Simulation summary

| formula | system | method | remark | work function [eV] |
|---|---|---|---|---|
| VZrSe2Te2 | atomically thin sheet | HSEsol | doubtful: this k-mesh is coarse for a metal | 5.33 |
| ReMoS3Se | atomically thin sheet, biaxial strain ε_∥ = +1% | PBE | doubtful | 4.13 |
| VOCl (vanadium oxymonochloride) | atomically thin sheet, biaxial strain ε_∥ = -2.4% | PBEsol | - | 5.04 |
| ordered HfS0.25Se0.25Te1.5 | atomically thin sheet | PBE+D3(BJ) | - | 4.73 |
| HfSnSe2Te2 | sheet, +2% uniaxial strain in its plane, at right angles to a shortest lattice vector | PBE | doubtful | 5.51 |
| ReSeTe | atomically thin sheet | PBE | doubtful | 3.53 |
| WTeO6 | sheet | PBEsol | doubtful | 9.54 |
| tantalum tungsten sulfide TaWS4 | atomically thin sheet, biaxial strain ε_∥ = +4.5% | PBEsol | - | 6.01 |
| Nb2Se3S | sheet, +0.75% biaxial strain in its plane | r²SCAN | - | 5.79 |
| C (carbon) | atomically thin sheet | r²SCAN | doubtful | 4.27 |
| ordered WS0.5Se1.5 | atomically thin sheet, biaxial strain ε_∥ = +0.5% | PBEsol | doubtful | 5.11 |
| NbSe2 (niobium(IV) selenide) | atomically thin sheet | PBEsol | - | 5.58 |
| hafnium vanadium sulfide HfVS4 | atomically thin sheet | PBE | doubtful | 5.66 |
| ordered PtSe0.5Te0.5 | atomically thin sheet, lattice parameters set to Pt2STe values | r²SCAN | doubtful | 4.66 |
| tantalum vanadium selenide Ta3VSe8 | atomically thin sheet | PBEsol | - | 4.78 |
| Nb2Se3Te | sheet, +3% biaxial strain in its plane | PBE | doubtful | 5.47 |
| MoNbSe2Te2 | atomically thin sheet | r²SCAN | doubtful | 5.13 |
| TiWSe3Te | atomically thin sheet, biaxial strain ε_∥ = +0.75% | PBEsol | doubtful | 5.52 |
| InScSb2Te6 | atomically thin sheet | LDA | doubtful | 5.00 |
| NbWS3Se | atomically thin sheet, -1.5% in-plane uniaxial strain perpendicular to the shortest lattice vector | LDA | doubtful | 6.06 |
| ZrSeTe | atomically thin sheet | rVV10 | - | 4.93 |
| RhO2 | sheet | PBEsol | - | 6.88 |
| PbGeCTe | atomically thin sheet, biaxial strain ε_∥ = +2% | rSCAN | doubtful | 3.48 |
| WReO6 | sheet | PBEsol | doubtful | 5.87 |